First-principles data

r²SCAN predicts that CrFePt₂Pd₂Cu₂ (C222, No. 21) (remark: not the ground state) has a density of states within about 0.4 eV of the Fermi energy of 0.588 states/eV per atom, a degree of spin polarisation around E$_F$ of 18.52 %, an ω$_{max}$(Γ) of the simulation cell of 254.9 cm⁻¹, a maximum local spin moment of 3.500 μ_B and an energy relative to the composition-weighted average of FePtPdCu and CrPtPdCu in their I$\bar{4}$m2 forms of 10.11 meV/atom.

GGA-PBEsol gives tetragonal ordered ZrSe$_{0.25}$S$_{0.75}$ (I4mm) a density of states within about 0.4 eV of the Fermi energy of 0.610 states/eV per atom and an ω$_{max}$(Γ) of the simulation cell of 327.3 cm⁻¹.

vdW-DF-cx gives monoclinic TiNbCo$_2$NiAl (C2/m) a density of states within about 0.4 eV of the Fermi energy of 0.956 states/eV per atom.

BEEF-vdW gives monoclinic YZrP$_2$ (C2/m) a density of states within about 0.4 eV of the Fermi energy of 0.383 states/eV per atom.

r²SCAN gives LuPdP (Amm2) a density of states within about 0.4 eV of the Fermi energy of 0.333 states/eV per atom and an ω$_{max}$(Γ) of the simulation cell of 362.0 cm⁻¹.

r²SCAN predicts that tetragonal Sr$_2$Ca$_2$Ru$_4$Si$_3$Ge (I4mm) has a density of states within about 0.4 eV of the Fermi energy of 0.386 states/eV per atom, an ω$_{max}$(Γ) of the simulation cell of 383.6 cm⁻¹ and an energy relative to the composition-weighted average of SrCaRu$_2$Ge$_2$ and SrCaRu$_2$Si$_2$ in their P4mm forms of -3.446 meV/atom.

GGA-PBEsol gives tetragonal RuPtCuAl$_3$ (I4/mmm) a density of states within about 0.4 eV of the Fermi energy of 0.249 states/eV per atom, a G$_H$ of 95.54 GPa, a Young's modulus E in the Hill approximation of 244.2 GPa, an ω$_{max}$(Γ) of the simulation cell of 381.8 cm⁻¹, a Poisson's ratio from the Hill-averaged bulk and shear moduli of 0.278 and a longitudinal acoustic velocity (polycrystalline average) of 5.821 km s⁻¹.

r²SCAN+SOC gives PdPtZn10 (C2/m) a density of states within about 0.4 eV of the Fermi energy of 0.234 states/eV per atom and an energy relative to the composition-weighted average of PdZn$_5$ and PtZn$_5$ in their Cmmm forms of -0.211 meV/atom.

r²SCAN predicts that Hf6Mn3Ni2Ir (Immm) has a density of states within about 0.4 eV of the Fermi energy of 0.639 states/eV per atom, an ω$_{max}$(Γ) of the simulation cell of 229.1 cm⁻¹ and an energy relative to the composition-weighted average of Hf$_2$MnIr and Hf$_2$MnNi in their Fm$\bar{3}$m forms of 9.313 meV/atom.

r²SCAN predicts that Y4ZrScZn6 (C2/m) has a density of states within about 0.4 eV of the Fermi energy of 0.800 states/eV per atom.

r²SCAN-L gives EuGe2-type calcium disilicide (P$\bar{3}$m1) a density of states within about 0.4 eV of the Fermi energy of 0.158 states/eV per atom.

HISS predicts that triclinic NbMoW$_{10}$ (P$\bar{1}$) has a density of states within about 0.4 eV of the Fermi energy of 0.278 states/eV per atom.

GGA-PBEsol predicts that monoclinic AlNb$_2$MoW$_2$ (C2/m) has a density of states within about 0.4 eV of the Fermi energy of 0.763 states/eV per atom, a G$_H$ of 71.97 GPa, a Young's modulus E in the Hill approximation of 195.1 GPa, an ω$_{max}$(Γ) of the simulation cell of 333.7 cm⁻¹, an energy relative to the composition-weighted average of AlNb$_2$Mo$_3$ and AlNb$_2$W$_3$ in their Cmmm forms of 10.04 meV/atom and a Poisson's ratio from the Hill-averaged bulk and shear moduli of 0.355.

HSE predicts that Nb3Mn2Ag (P4/mmm) has a density of states within about 0.4 eV of the Fermi energy of 0.538 states/eV per atom and an ω$_{max}$(Γ) of the simulation cell of 307.3 cm⁻¹.

HISS+SOC gives La3Bi6SbAs2 (C2/m) (-1% biaxial strain in the (010) plane) a density of states within about 0.4 eV of the Fermi energy of 0.492 states/eV per atom.

DFT-LDA gives orthorhombic NbVB$_4$ (Pmma) (superlattice with 2/2 periodicity) a density of states within about 0.4 eV of the Fermi energy of 0.439 states/eV per atom.